Computed values

zinc-blende GaAs (space group F-43m), Si on As's site next to Zn on Ga's site, charge 0, atom: Ga with 1 Si at 2.38 Å and 3 As at 2.46 to 2.50 Å, 2.4 Å from the defect / r2SCAN / Bader charge of Ga (ground state) 0.49 e / change in the Bader charge of Ga (from the perfect crystal) -0.18 e
CH adsorbed on the Ir(100) surface / rev-vdW-DF2 / net Bader charge on the adsorbate -0.41 e / work function change on adsorption (one adsorbate per 1.19 nm²) -0.17 eV / highest harmonic wavenumber of the adsorbate 2961 cm-1
vanadium mononitride (VN) (space group P6̄m2, no. 187), Bi at the N position (Bi_N), chemical potentials bounded by the elemental phases or spontaneous vacancy formation, competing compounds not considered / r2SCAN (remark: not checked against measurements) / solution energy (V-rich, Bi from bulk Bi) 11.77 eV / solution energy (N-rich, Bi from bulk Bi) 14.48 eV
a single Pd adatom at an A step (with a square microfacet) of Hf(0001) / transition-state theory on PBEsol (remark: the same calculation in r2SCAN+rVV10 missed its lab check on barriers) / rate per path of hopping along the step's foot (25 °C) 5500 s⁻¹ / rate per path of hopping along the step's foot (100 °C) 310000 s⁻¹ / rate per path of hopping along the step's foot (250 °C) 3e+07 s⁻¹ / rate per path of hopping along the step's foot (400 °C) 3.8e+08 s⁻¹
zincite (zinc(II) oxide), Cu at the Zn position paired with Li at the Zn position (Cu_Zn–Li_Zn), charge -1, spin 1/2, about Cs symmetry, nucleus: Cu with 4 O at 1.86 to 2.02 Å, part of the defect and with the most spin / PBEsol on HSE06 geometries (remark: not checked against measurements) / quadrupole coupling eQVzz/h of ⁶³Cu -90.3 MHz
fluorinated anatase TiO2(001), with 4.7 terminal F per nm², after replacing 4.7 O per nm² by 2 F each, removal of one surface atom as TiF4(g), 1.28 nm² cell / HSE06//r2SCAN+rVV10 (remark: not checked against measurements; a rebuilt layer, which a real surface needn't reach; an upper bound) / removal energy (at the easiest site found, with any ligands taken from the surface) 2.70 eV
heavily doped GaSb (F-43m) with 3.12% substitution of Ga by Mg ([Mg] = 5.5×10²⁰ cm⁻³), periodic impurity array (q = 0), undoped r2SCAN+rVV10 latt. params., w/o SOC / LAK on r2SCAN geometries (remark: the same calculation in HSE06 missed its lab check) / calculated change in the band gap (undoped host with as many holes in jellium) -0.005 eV / rise of the absorption edge (undoped host with as many holes in jellium) 0.466 eV / optical effective mass (undoped host with as many holes in jellium) 0.326 m_e / unscreened plasma energy (undoped host with as many holes in jellium) 1.52 eV
reaction SiHCl3* → SiHCl2* + Cl* on Si-terminated CoSi2(111) precovered with 2.7 Me-amd per nm², 1.49 nm² cell, Me-amd: N,N'-dimethylacetamidinate / optB88-vdW//rev-vdW-DF2 (remark: the same calculation in rev-vdW-DF2 missed its lab check on clean surfaces' barriers; the layer has a lower arrangement that the search missed; the barrier may be too low, as DFT didn't follow the whole path) / activation barrier from the adsorbed reactant 0.80 eV / energy of the transition state relative to the gas-phase reactant 0.21 eV
splitting of surface-bound N₂H₄ into surface-bound NH₂NH and one H adatom on Ru(101̄5) with C6H5C2H5 preadsorbed at an areal density of 1.8 nm⁻², 1.69 nm² cell, PhEt: ethylbenzene / harmonic transition-state theory on r2SCAN+rVV10//rev-vdW-DF2 (remark: the same calculation in rev-vdW-DF2 missed its lab check on clean surfaces' barriers) / log10 of the forward rate constant in s⁻¹ (200 °C) 8.0 / log10 of the forward rate constant in s⁻¹ (300 °C) 8.9 / log10 of the forward rate constant in s⁻¹ (400 °C) 9.6 / log10 of the backward rate constant in s⁻¹ (300 °C, per site at unit coverages) -0.2
ZrN (space group Fm-3m), dissolved Sc, rich limits set by the pure elements or spontaneous vacancies, ignoring other compounds / r2SCAN (remark: this method missed its lab check) / equilibrium activation energy of diffusion by Zr vacancies, from its most stable site (Zr-rich) 6.64 eV / equilibrium activation energy of diffusion by Zr vacancies, from its most stable site (N-rich) 4.42 eV
the reaction SiFN(CH3)2* → SiN(CH3)2* + F* on Si-terminated ZrSi2(021) (axes c < a < b) / RPBE//rev-vdW-DF2 (remark: not checked against measurements) / reaction energy (each species adsorbed separately) -0.40 eV
adsorbed AlCl on Al/Ru-terminated RuAl(110) / RPBE//rev-vdW-DF2 (remark: the same calculation in rev-vdW-DF2 missed its lab check) / adsorption energy (negative if bound) -2.63 eV / formation energy (against Al(s), HCl(g) and H2(g)) -2.29 eV
wurtzite aluminum nitride (space group P6₃mc, no. 186), Y at the Al position paired with a N monovacancy (Y_Al–V_N), charge -2, spin 1/2, about Cs symmetry, nucleus: Al with 3 N at 1.93 to 1.98 Å, 2.8 Å from the atom with the most spin / PBEsol on HSE06 geometries (remark: the isotropic part lacks core polarization) / isotropic ²⁷Al hyperfine coupling a -33.0 MHz / axial ²⁷Al hyperfine coupling b (A∥ = a + 2b) -2.95 MHz
HI* → H* + I* on Si-terminated tetragonal WSi₂(112) with 4.8 preadsorbed Cl atoms per nm², surface cell area 1.24 nm² / optB88-vdW//rev-vdW-DF2 (remark: the same calculation in rev-vdW-DF2 missed its lab check on clean surfaces' barriers; any barrier to entering the layer is left out) / energy of the transition state relative to the gas-phase reactant 0.16 eV
aqueous Si(OH)₃-OSi(OH)₃ + H₃PO₄ reaction (Si–O cleavage, SiO₂ cluster model), associative pathway, 2 additional explicit waters, etchant concentration 1 mol/L / ωB97M-V/SMD//B3LYP-D4 (remark: this method missed its lab check) / Gibbs energy barrier at 25 °C (largest rise from the reactants or any minimum reached first) 68.6 kJ/mol / log10 of the Eyring rate per bond in s⁻¹ (25 °C, 1 mol/L of etchant) 0.8 / log10 of the second-order Eyring rate constant per bond in L mol⁻¹ s⁻¹ (25 °C, dilute limit) 0.8
clean (101̄0) surface of GaN, C atom (bonded to 3 H and In; C-In 2.24 Å; one of 2 alike) of intact adsorbed InMe3, areal coverage of 1.01 per square nanometer / PBEsol ΔSCF on r2SCAN+rVV10 geometries (remark: its lab check passed, but had no case like this; at best metastable, as a reacted form is lower) / core-level C 1s binding energy (from the vacuum level of the adsorbate-free surface, calibrated to one measured line) 288.26 eV
a single Al adatom on Fe(100) / transition-state theory on r2SCAN+rVV10 with RPBE's prefactor (remark: this method missed its lab check on barriers) / rate per path of hopping in the easiest direction (25 °C) 0.0011 s⁻¹ / rate per path of hopping in the easiest direction (100 °C) 1.5 s⁻¹ / rate per path of hopping in the easiest direction (250 °C) 6100 s⁻¹ / rate per path of hopping in the easiest direction (400 °C) 600000 s⁻¹
RhF₆(ads) → RhF₅(ads) + F(ads) on Si-terminated RhSi(011), MnP structure with axes b < a < c, at an Rh precoverage of 20.2 nm⁻², surface cell area 1.58 nm² / rev-vdW-DF2 (remark: this method missed its lab check on clean surfaces' barriers) / energy of the transition state relative to the gas-phase reactant -5.22 eV / energy of the transition state less that on the clean surface, both relative to the gas 0.85 eV
4H-SiC(000-1), with one H on each top C atom, etch step (*Si)3CH + NF2(g) → (*Si)3C• + NHF2(g) (NF2• taking H), 0.98 nm² cell / r2SCAN+rVV10 (remark: on the hexagonally stacked one of this polytype's two terraces) / N-H distance at the transition state (a bond that the reaction forms) 1.16 Å / C-H distance at the transition state (a bond that the reaction breaks) 1.52 Å / lower bound on the transition state's imaginary frequency 716 cm-1
monoclinic ZrO2 (space group P21/c), C on O's site next to Cl on O's site, charge 0, spin 1/2, on the O site with 4 Zr at a mean 2.21 Å and the O site with 3 Zr at a mean 2.09 Å, about C1 symmetry, nucleus: C with 4 Zr at 2.20 to 2.31 Å and 1 Cl at 2.49 Å, part of the defect and with the most spin / HSE06 (remark: this charge is never the stable one) / principal ¹³C hyperfine value (smallest in size) -27.6 MHz / principal ¹³C hyperfine value (middle in size) -28.5 MHz / principal ¹³C hyperfine value (largest in size) 141 MHz / core-polarization part of the isotropic ¹³C hyperfine coupling -65.7 MHz
Mg on Ga's site near the interface of pseudomorphic Al0.25Ga0.75N on GaN(0001), 3.7 Å into the GaN from interface 1, the Ga face, (0001), of GaN against Al0.25Ga0.75N / HISS (remark: one site in one model; the same calculation in HSE06 missed its lab check) / transition level above valence band of GaN (0/-1) 0.39 eV
triniobium aluminide (Nb₃Al) (space group Pm3̄n, no. 223), freestanding 0.46 nm (100) film, 3 atomic layers thick, with two Al/Nb-terminated surfaces / PBEsol on rescaled r2SCAN geometries (remark: not checked against measurements) / excess energy over the bulk crystal (0 K, surplus atoms referred to Al metal) 1.036 eV/atom / excess energy per nominal surface area (0 K, surplus atoms referred to Al metal) 2.18 J/m²
(101) surface of α-cristobalite SiO₂ with 4.9 Q³ silanols/nm², band of the O-H stretch of OH bonded to Si (one mode per cell) at the reacting site before the step Zr-O-H* + HfCl4 → Zr-O-HfCl3* + HCl (earlier: ZrCl4 binds at O-H and loses Cl as HCl, then H2O replaces the grafted group's Cl with OH, releasing HCl (three times)), cell area 1.6 nm² / r2SCAN+rVV10 (remark: not checked against measurements) / infrared intensity (per cell, field normal to the surface) 6.9 km/mol
polar orthorhombic (Pca21) HfO2 with Al on 6.25% of the cation sites and Mo on 3.12% of the cation sites, stress-free, one quasi-random Hf29Al2MoO64 cell, lowest unconstrained path found for polarization reversal in 32 formula units / PBEsol (remark: not checked against measurements; the saddle is unconfirmed) / switching barrier 35.8 meV per formula unit